DFT results

With PBEsol ΔSCF on HSE06 geometries, we obtain for a Hf atom (bonded to 6 O at 2.02 to 2.22 Å and 1 H at 2.20 Å; bonded to the added H; 3.4 Å into the amorphous Hf0.5Zr0.5O2 from the interface) at interstitial H (charge -2; spin moment 1 μB; 4.5 Å into the amorphous Hf0.5Zr0.5O2 from the interface) in a stack of amorphous Hf0.5Zr0.5O2 film on amorphous SiO2 (remark: atoms' shifts narrowly missed their lab check; one small model of the interface; includes a wider rearrangement of the stack; includes a move of the unpaired electrons, which photoemission may not show; the frozen core made Hf's shifts 21% too large in test molecules) a core-hole relaxation contribution to the Hf 4f chemical shift vs. the defect-free a-Hf0.5Zr0.5O2 interior average of -0.41 eV.